DFT results

Crystal, Space group, System, Functional, Result
SnTe8Zr3, "P6_3mc, #186", "neutral Sn self-interstitial (Sn_i), 24 atoms per supercell", rMS-RPBEl, D(E) averaged from about 0.4 eV below to about 0.4 eV above E_F 0.321 states/eV per atom
VMo3, Fm-3m, -, r²SCAN, D(E) averaged from about 0.4 eV below to about 0.4 eV above E_F 0.515 states/eV per atom
Hf5O2TiZr2, "I4/mmm, #139", -, r²SCAN, D(E) averaged from about 0.4 eV below to about 0.4 eV above E_F 0.719 states/eV per atom; excess enthalpy over a mechanical mixture of Pm-3m Hf3ZrO and Pm-3m Ti3ZrO 9.330 meV/atom
ordered PtSe1.2Te0.8, "P-1, #2", "neutral Pt vacancy (VPt) (next to 6 Te), 30 atoms per supercell", MVS, D(E) averaged from about 0.4 eV below to about 0.4 eV above E_F 0.292 states/eV per atom
Al3Mg2Ni, "P6_3/mmc, #194", -, WC, D(E) averaged from about 0.4 eV below to about 0.4 eV above E_F 0.327 states/eV per atom
B2V3, "P4/mbm, #127", "Pb-for-vanadium substitution (Pb_V) (6-fold site), 1 of 18 replaced", PBEsol, D(E) averaged from about 0.4 eV below to about 0.4 eV above E_F 0.443 states/eV per atom
CrHf2N6Zr3, "P-3m1, #164", -, r2SCAN+rVV10, D(E) averaged from about 0.4 eV below to about 0.4 eV above E_F 0.310 states/eV per atom; spin polarization near E_F -8.05 %; largest local magnetic moment (spin contribution) 2.232 Bohr magnetons
In5S8, "I-4m2, #119", "Ge-for-In substitution (GeIn) (4-fold site), 1 of 10 replaced", HISS, D(E) averaged from about 0.4 eV below to about 0.4 eV above E_F 0.516 states/eV per atom